Simulation summary

| Formula | Symmetry | System | Functional | Calculated band-gap energy [eV] |
|---|---|---|---|---|
| NaScTi2O6 | R3 | same cell size and shape as NaScPb2O6 | HSE06 | 5.04 |